Computed values

AlGaInSb3 (P3m1), ε_[1-100] = +1.5%, uniaxial by PET-OMat-S (machine-learned potential) => volume 32.5 Å³/atom
ScTe (Fm-3m) by LDA => bulk modulus 76 GPa